Simulation summary

r2SCAN meta-GGA gives HfZnIn in No. 187 a resistivity–mean free path product along the worst axis of 37.1 ×10⁻¹⁶ Ω m². r²SCAN+rVV10 gives CsYS₄ in No. 125 a mean net atomic charge of Cs from Bader analysis of 0.81 e, a mean net atomic charge of Y from Bader analysis of 2.00 e and a mean net atomic charge of S from Bader analysis of -0.70 e. r²SCAN+rVV10 predicts that C24H21F2NO3 in P1 has a N 2p electron count per atom (filled states) of 3.7, a nitrogen 2p band centre (filled states only, valence band top at zero) of -6.16 eV, a F 2p electron count per atom (filled states) of 5.3 and a fluorine 2p band centre (filled states only, valence band top at zero) of -5.98 eV. r2SCAN meta-GGA gives fcc potassium an elastic stiffness C11 of 3.8 GPa, an elastic stiffness C12 of 3.3 GPa and an elastic stiffness C44 of 2.7 GPa.